DFT results

Q: What does r²SCAN+rVV10 give for VCu3P2 (space group R-3m)?
A: The atomic volume is 14.4 Å³ per atom.

Task: estimate the r²SCAN+U result for CuTcO$_{3}$ (copper technetium oxide) (space group Cc).
Answer: K$_{0}$ 211 GPa